Q: What does DFT-PBEsol give for the (010) surface of PdAg4Sn in C2/m (6.4 Å film)?
A: The E<sub>vac</sub> − E<sub>F</sub> is 4.46 eV.

Task: estimate the optPBE-vdW result for the (11-20) face of intermetallic Co<sub>3</sub>AgCu<sub>2</sub> in P3m1 (7.7-Å-thick slab) (remark: doubtful: the cells may differ in a second way, such as a distortion that only some of them made, so their differences needn't come from the stated change).
Answer: E<sub>vac</sub> − E<sub>F</sub> 4.47 eV

Task: estimate the DFT-HSE06 result for the (11-20) face of zinc niobium fluoride ZnNbF<sub>6</sub> in P312 (7.5-Å-thick slab).
Answer: E<sub>vac</sub> − E<sub>F</sub> 5.29 eV

Q: What does DFT-r2SCAN give for the (010) face of zirconium tantalum carbide ZrTaC<sub>2</sub> in C2/m (6.4-Å-thick slab)?
A: The E<sub>vac</sub> − E<sub>F</sub> is 3.62 eV.

Q: What does DFT-r2SCAN give for a (111)-oriented slab of manganese nitride Mn<sub>8</sub>N (~8 Å thick) (remark: doubtful: the cell isn't fully relaxed)?
A: The E<sub>vac</sub> − E<sub>F</sub> is 4.44 eV.

Task: estimate the DFT-PBEsol result for the (100) surface of PdCu3 in I4/mmm (9.2 Å film).
Answer: E<sub>vac</sub> − E<sub>F</sub> 4.86 eV

Task: estimate the DFT-r2SCAN result for the (100) face of intermetallic La<sub>6</sub>ZnIn in I4/mmm (7.9-Å-thick slab).
Answer: E<sub>vac</sub> − E<sub>F</sub> 2.92 eV

Q: What does HSE06+D3(BJ) give for a sheet of TaSn2S2Se4 in C2/m (1 layer)?
A: The E<sub>vac</sub> − E<sub>F</sub> is 5.49 eV.